Computed values

According to optB88-vdW//rev-vdW-DF2, adsorbed HI on Ni(111) (remark: the same calculation in rev-vdW-DF2 missed its lab check on binding energies; some starts fell apart, so it may be short-lived) has a G_ads (harmonic), 10 Pa, 200 °C of 0.47 eV, a G_ads (harmonic), 10 Pa, 300 °C of 0.68 eV and a G_ads (harmonic), 10 Pa, 400 °C of 0.90 eV. At the optB88-vdW//rev-vdW-DF2 level, adsorbed CH3C(CH3)O on W(110) (remark: the same calculation in rev-vdW-DF2 missed its lab check on binding energies) shows a G_ads (harmonic), 10 Pa, 200 °C of -0.59 eV, a G_ads (harmonic), 10 Pa, 300 °C of -0.31 eV and a G_ads (harmonic), 10 Pa, 400 °C of -0.02 eV. At the r2SCAN+rVV10//rev-vdW-DF2 level, the MoF6–MoSi2(110) adsorption system (tetragonal substrate, molybdenum/silicon surface termination) (remark: the same calculation in rev-vdW-DF2 missed its lab check on binding energies) shows a G_ads (harmonic), 10 Pa, 200 °C of -1.41 eV, a G_ads (harmonic), 10 Pa, 300 °C of -1.18 eV and a G_ads (harmonic), 10 Pa, 400 °C of -0.95 eV. According to optB88-vdW//rev-vdW-DF2, SiHF3 adspecies on the Si termination of Mo3Si(110) (remark: the same calculation in rev-vdW-DF2 missed its lab check on binding energies) has a G_ads (harmonic), 10 Pa, 200 °C of 0.48 eV, a G_ads (harmonic), 10 Pa, 300 °C of 0.73 eV and a G_ads (harmonic), 10 Pa, 400 °C of 0.98 eV. At the r2SCAN+rVV10//rev-vdW-DF2 level, ZrI4 adsorbed on Si-terminated ZrSi2(021) (axes c < a < b) (remark: the same calculation in rev-vdW-DF2 missed its lab check on binding energies; some starts fell apart, so it may be short-lived) shows a G_ads (harmonic), 10 Pa, 200 °C of -0.95 eV, a G_ads (harmonic), 10 Pa, 300 °C of -0.67 eV and a G_ads (harmonic), 10 Pa, 400 °C of -0.40 eV. According to optB88-vdW//rev-vdW-DF2, C2H2 adsorbed on Al/Ni-terminated NiAl(110) (remark: the same calculation in rev-vdW-DF2 missed its lab check on binding energies) has a G_ads (harmonic), 10 Pa, 200 °C of -0.80 eV, a G_ads (harmonic), 10 Pa, 300 °C of -0.54 eV and a G_ads (harmonic), 10 Pa, 400 °C of -0.28 eV. At the rev-vdW-DF2 level, BH3 adsorbed on Mo(111) (remark: this method missed its lab check on binding energies) shows a G_ads (harmonic), 10 Pa, 200 °C of -1.67 eV, a G_ads (harmonic), 10 Pa, 300 °C of -1.43 eV and a G_ads (harmonic), 10 Pa, 400 °C of -1.18 eV. At the optB88-vdW//rev-vdW-DF2 level, SiO adsorbed on Si-terminated IrSi(011) (axes b < a < c) (remark: the same calculation in rev-vdW-DF2 missed its lab check on binding energies) shows a G_ads (harmonic), 10 Pa, 200 °C of -1.89 eV, a G_ads (harmonic), 10 Pa, 300 °C of -1.63 eV and a G_ads (harmonic), 10 Pa, 400 °C of -1.38 eV. At the r2SCAN+rVV10//rev-vdW-DF2 level, IrF6 adsorbed on Ir(111) (remark: the same calculation in rev-vdW-DF2 missed its lab check on binding energies) shows a G_ads (harmonic), 10 Pa, 200 °C of -1.69 eV, a G_ads (harmonic), 10 Pa, 300 °C of -1.45 eV and a G_ads (harmonic), 10 Pa, 400 °C of -1.21 eV. At the optB88-vdW//rev-vdW-DF2 level, the Al[CH3CH(CH2)CH3]2Cl adsorbate on the Al-terminated Al3Ta(110) slab (remark: the same calculation in rev-vdW-DF2 missed its lab check on binding energies; a pose with a barely broken bond is lower; some starts fell apart, so it may be short-lived) shows a G_ads (harmonic), 10 Pa, 200 °C of -0.33 eV, a G_ads (harmonic), 10 Pa, 300 °C of -0.03 eV and a G_ads (harmonic), 10 Pa, 400 °C of 0.27 eV. At the optB88-vdW//rev-vdW-DF2 level, SiH3I* on Si/Ti-terminated Ti5Si3(0001) (remark: the same calculation in rev-vdW-DF2 missed its lab check on binding energies; the program warned about an electronic state; an adsorbate has partly split) shows a G_ads (harmonic), 10 Pa, 200 °C of -1.52 eV, a G_ads (harmonic), 10 Pa, 300 °C of -1.26 eV and a G_ads (harmonic), 10 Pa, 400 °C of -1.00 eV. At the rev-vdW-DF2 level, adsorbed C6H6 on Ru(10-11) (remark: this method missed its lab check on binding energies) shows a G_ads (harmonic), 10 Pa, 200 °C of -1.45 eV, a G_ads (harmonic), 10 Pa, 300 °C of -1.18 eV and a G_ads (harmonic), 10 Pa, 400 °C of -0.92 eV. According to rev-vdW-DF2, cyclo[C(CH2CH3)(SiH3)CHCHCHCH] adsorbed on Ni/Si-terminated NiSi(010) (axes b < a < c) (remark: this method missed its lab check on binding energies) has a G_ads (harmonic), 10 Pa, 200 °C of -1.15 eV, a G_ads (harmonic), 10 Pa, 300 °C of -0.82 eV and a G_ads (harmonic), 10 Pa, 400 °C of -0.49 eV. At the RPBE//rev-vdW-DF2 level, AlH2Cp adsorbed on Al-terminated γ-TiAl(110) (remark: the same calculation in rev-vdW-DF2 missed its lab check on binding energies; a bond is so stretched that an adsorbate may be little more than its pieces; some starts fell apart, so it may be short-lived) shows a G_ads (harmonic), 10 Pa, 200 °C of 0.04 eV, a G_ads (harmonic), 10 Pa, 300 °C of 0.31 eV and a G_ads (harmonic), 10 Pa, 400 °C of 0.58 eV. According to rev-vdW-DF2, CH3CH2CHCH2 adsorbed on Rh(211) (remark: this method missed its lab check on binding energies) has a G_ads (harmonic), 10 Pa, 200 °C of -0.49 eV, a G_ads (harmonic), 10 Pa, 300 °C of -0.22 eV and a G_ads (harmonic), 10 Pa, 400 °C of 0.05 eV. At the rev-vdW-DF2 level, SiCl3I adsorbed on Ru/Si-terminated CsCl-type RuSi(110) (remark: this method missed its lab check on binding energies) shows a G_ads (harmonic), 10 Pa, 200 °C of 0.54 eV, a G_ads (harmonic), 10 Pa, 300 °C of 0.80 eV and a G_ads (harmonic), 10 Pa, 400 °C of 1.05 eV.